Calculated properties

| Crystal | System | Functional | Remark | Average bond length d_avg in cation layer 1 counted from the side where the vacuum level is higher [Å] | Average bond length d_avg in cation layer 2 counted from the side where the vacuum level is higher [Å] | Average bond length d_avg in cation layer 3 counted from the side where the vacuum level is higher [Å] | Average bond length d_avg in cation layer 4 counted from the side where the vacuum level is higher [Å] | Average bond length d_avg in cation layer 5 counted from the side where the vacuum level is higher [Å] | Average bond length d_avg in cation layer 6 counted from the side where the vacuum level is higher [Å] |
|---|---|---|---|---|---|---|---|---|---|
| free-standing Hf0.5Zr0.5O2 slab (parent phase: tetragonal P42/nmc, orientation: (100), cation layers: 8) | Miller indices referred to a 3.6 × 3.6 × 5.2 Å cell, alternating Hf and Zr planes, 3 O adsorbed as peroxide per 37 Å² cell on each surface | r²SCAN+rVV10 | not checked against measurements; it may have no barrier to the lower form; only metastable | 2.115 | 2.168 | 2.161 | 2.159 | 2.157 | 2.178 |